Task: estimate the PBEsol+DMFT result for VReS3Te (No. 156).
Answer: maximum dynamically screened moment of a d shell in the paramagnetic state 0.418 μ_B, instantaneous d-shell moment (maximum over sites) 1.831 μ_B and ratio of the quasiparticle effective mass to the band mass 1.194

Task: estimate the PBEsol+DMFT result for NbCoNiAl (F-43m) (at 3 GPa).
Answer: maximum dynamically screened moment of a d shell in the paramagnetic state 0.451 μ_B, instantaneous d-shell moment (maximum over sites) 1.719 μ_B and ratio of the quasiparticle effective mass to the band mass 1.537

Q: What does PBEsol+DMFT give for Ti2AlN (R-3m)?
A: The maximum dynamically screened moment of a d shell in the paramagnetic state is 0.099 μ_B, the instantaneous d-shell moment (maximum over sites) is 1.551 μ_B and the ratio of the quasiparticle effective mass to the band mass is 1.187.

Task: estimate the PBEsol+DMFT result for IrRh2Pt (No. 119).
Answer: maximum dynamically screened moment of a d shell in the paramagnetic state 0.135 μ_B, instantaneous d-shell moment (maximum over sites) 1.298 μ_B and ratio of the quasiparticle effective mass to the band mass 1.123

Task: estimate the PBEsol+DMFT result for Ti5Ru3 (No. 123).
Answer: maximum dynamically screened moment of a d shell in the paramagnetic state 0.094 μ_B, instantaneous d-shell moment (maximum over sites) 1.621 μ_B and ratio of the quasiparticle effective mass to the band mass 1.139

Q: What does PBEsol+DMFT give for W2RuAl3 (No. 194)?
A: The maximum dynamically screened moment of a d shell in the paramagnetic state is 0.060 μ_B, the instantaneous d-shell moment (maximum over sites) is 1.387 μ_B and the ratio of the quasiparticle effective mass to the band mass is 1.035.

Task: estimate the PBEsol+DMFT result for Mn2GaSi (No. 65).
Answer: maximum dynamically screened moment of a d shell in the paramagnetic state 1.803 μ_B and instantaneous d-shell moment (maximum over sites) 2.494 μ_B

Task: estimate the PBEsol+DMFT result for NbIrPb (F-43m).
Answer: maximum dynamically screened moment of a d shell in the paramagnetic state 0.000 μ_B and instantaneous d-shell moment (maximum over sites) 1.714 μ_B

Task: estimate the PBEsol+DMFT result for NiAuSn2 (No. 164).
Answer: maximum dynamically screened moment of a d shell in the paramagnetic state 0.060 μ_B, instantaneous d-shell moment (maximum over sites) 0.950 μ_B and ratio of the quasiparticle effective mass to the band mass 1.131

Task: estimate the PBEsol+DMFT result for Fe2CrCSn (No. 123) (+3% uniaxial deformation along [001]).
Answer: maximum dynamically screened moment of a d shell in the paramagnetic state 1.339 μ_B, instantaneous d-shell moment (maximum over sites) 2.405 μ_B and ratio of the quasiparticle effective mass to the band mass 3.387

Q: What does PBEsol+DMFT give for Fe2Co2PtNi (P4/mmm)?
A: The maximum dynamically screened moment of a d shell in the paramagnetic state is 2.504 μ_B and the instantaneous d-shell moment (maximum over sites) is 2.737 μ_B.

Task: estimate the PBEsol+DMFT result for MnFeAl2 (P4/mmm).
Answer: maximum dynamically screened moment of a d shell in the paramagnetic state 2.268 μ_B and instantaneous d-shell moment (maximum over sites) 2.749 μ_B

Q: What does PBEsol+DMFT give for rutile MoO2 (No. 136)?
A: The maximum dynamically screened moment of a d shell in the paramagnetic state is 1.633 μ_B and the instantaneous d-shell moment (maximum over sites) is 2.122 μ_B.

Task: estimate the PBEsol+DMFT result for VFe2Cu (I-4m2).
Answer: maximum dynamically screened moment of a d shell in the paramagnetic state 1.593 μ_B, instantaneous d-shell moment (maximum over sites) 2.248 μ_B and ratio of the quasiparticle effective mass to the band mass 3.067

Q: What does PBEsol+DMFT give for Ti2Mo2C3 (No. 12)?
A: The maximum dynamically screened moment of a d shell in the paramagnetic state is 0.068 μ_B, the instantaneous d-shell moment (maximum over sites) is 1.734 μ_B and the ratio of the quasiparticle effective mass to the band mass is 1.095.

Q: What does PBEsol+DMFT give for WMoN (No. 12)?
A: The maximum dynamically screened moment of a d shell in the paramagnetic state is 0.121 μ_B, the instantaneous d-shell moment (maximum over sites) is 1.727 μ_B and the ratio of the quasiparticle effective mass to the band mass is 1.068.

Task: estimate the PBEsol+DMFT result for Ca2PdO4 (No. 65).
Answer: maximum dynamically screened moment of a d shell in the paramagnetic state 0.000 μ_B and instantaneous d-shell moment (maximum over sites) 1.108 μ_B

Task: estimate the PBEsol+DMFT result for Sc2CoRu2Ir (No. 12).
Answer: maximum dynamically screened moment of a d shell in the paramagnetic state 0.429 μ_B, instantaneous d-shell moment (maximum over sites) 1.536 μ_B and ratio of the quasiparticle effective mass to the band mass 1.336

Q: What does PBEsol+DMFT give for V3Mo3Sb2 (No. 155)?
A: The maximum dynamically screened moment of a d shell in the paramagnetic state is 0.213 μ_B, the instantaneous d-shell moment (maximum over sites) is 1.887 μ_B and the ratio of the quasiparticle effective mass to the band mass is 1.223.

Task: estimate the PBEsol+DMFT result for Mg2CoZn3 (No. 166).
Answer: maximum dynamically screened moment of a d shell in the paramagnetic state 0.231 μ_B, instantaneous d-shell moment (maximum over sites) 1.333 μ_B and ratio of the quasiparticle effective mass to the band mass 1.362

Q: What does PBEsol+DMFT give for VTaCSe2 (No. 156)?
A: The maximum dynamically screened moment of a d shell in the paramagnetic state is 0.112 μ_B, the instantaneous d-shell moment (maximum over sites) is 1.785 μ_B and the ratio of the quasiparticle effective mass to the band mass is 1.123.

Q: What does PBEsol+DMFT give for DyCoSi3 (No. 107)?
A: The maximum dynamically screened moment of a d shell in the paramagnetic state is 0.021 μ_B, the instantaneous d-shell moment (maximum over sites) is 1.305 μ_B and the ratio of the quasiparticle effective mass to the band mass is 1.068.

Q: What does PBEsol+DMFT give for MgMn3SeTe3 (No. 5) (cell parameters taken from MgMn3STe3)?
A: The maximum dynamically screened moment of a d shell in the paramagnetic state is 4.771 μ_B and the instantaneous d-shell moment (maximum over sites) is 4.795 μ_B.

Task: estimate the PBEsol+DMFT result for RuPd2PtGe2 (No. 115).
Answer: maximum dynamically screened moment of a d shell in the paramagnetic state 0.228 μ_B, instantaneous d-shell moment (maximum over sites) 1.487 μ_B and ratio of the quasiparticle effective mass to the band mass 1.152

Q: What does PBEsol+DMFT give for ErMnNi4 (F-43m)?
A: The maximum dynamically screened moment of a d shell in the paramagnetic state is 3.813 μ_B and the instantaneous d-shell moment (maximum over sites) is 3.915 μ_B.

Q: What does PBEsol+DMFT give for TaTiW6 (No. 123)?
A: The maximum dynamically screened moment of a d shell in the paramagnetic state is 0.088 μ_B, the instantaneous d-shell moment (maximum over sites) is 1.587 μ_B and the ratio of the quasiparticle effective mass to the band mass is 1.022.

Q: What does PBEsol+DMFT give for LuNiAs (No. 194)?
A: The maximum dynamically screened moment of a d shell in the paramagnetic state is 0.017 μ_B, the instantaneous d-shell moment (maximum over sites) is 0.959 μ_B and the ratio of the quasiparticle effective mass to the band mass is 1.063.

Q: What does PBEsol+DMFT give for YNi4Sn (Cmmm)?
A: The maximum dynamically screened moment of a d shell in the paramagnetic state is 0.094 μ_B, the instantaneous d-shell moment (maximum over sites) is 1.005 μ_B and the ratio of the quasiparticle effective mass to the band mass is 1.436.

Q: What does PBEsol+DMFT give for Hf2Ti2Al3 (No. 191)?
A: The maximum dynamically screened moment of a d shell in the paramagnetic state is 0.179 μ_B, the instantaneous d-shell moment (maximum over sites) is 1.637 μ_B and the ratio of the quasiparticle effective mass to the band mass is 1.134.

Task: estimate the PBEsol+DMFT result for ordered Mn3GaSn0.5Si1.5 (No. 65).
Answer: maximum dynamically screened moment of a d shell in the paramagnetic state 1.639 μ_B, instantaneous d-shell moment (maximum over sites) 2.417 μ_B and ratio of the quasiparticle effective mass to the band mass 3.416

Q: What does PBEsol+DMFT give for HfMo3N4 (No. 221) (cell parameters taken from HfTi3N4)?
A: The maximum dynamically screened moment of a d shell in the paramagnetic state is 0.244 μ_B, the instantaneous d-shell moment (maximum over sites) is 1.694 μ_B and the ratio of the quasiparticle effective mass to the band mass is 1.238.

Task: estimate the PBEsol+DMFT result for In2Sc2Ni (No. 69).
Answer: maximum dynamically screened moment of a d shell in the paramagnetic state 0.046 μ_B, instantaneous d-shell moment (maximum over sites) 1.023 μ_B and ratio of the quasiparticle effective mass to the band mass 1.052